Computed values

| crystal | space group | theory | formation energy [eV/atom] |
|---|---|---|---|
| CaCoSi | Pnma | DFT-r2SCAN | -0.32 |
| TlAu2(CN)3 | Cm | DFT-r2SCAN | 0.32 |
| RbSb2O3I | R3m | DFT-r2SCAN | -1.48 |
| V2Cr2Si3B2 | Cmmm | DFT-PBE | -0.35 |
| CsKHfO3 | Cmcm | DFT-r2SCAN | -2.72 |
| LiMn4GaAs4 | I-42m | r²SCAN+rVV10 | -0.41 |
| LuY(BO3)2 | P21/c | DFT-PBE | -3.06 |
| Sr2CoIrO6 | I4/m | DFT-r2SCAN | -1.96 |